Formula; Symmetry; Method; Highest zone-center phonon frequency of the computed cell [1/cm]
strontium plumbate; I4/mcm, #140; PBEsol; 623.8
ordered SnS0.5Se0.5; Cm, #8; PET-MAD-S 1.6 (machine-learned potential); 188.5